[DFT (r2SCAN)] amorphous InGaZnO4 of low density (5.53 g/cm³), O atom (bonded to 1 In and 2 Ga at 1.84 to 2.18 Å), defect-free, quenched sample 3 (remark: such values missed their lab check; a learned potential made the glass): ¹⁷O quadrupolar coupling constant C_Q = 5.66 MHz, electric-field-gradient (EFG) asymmetry η = 0.40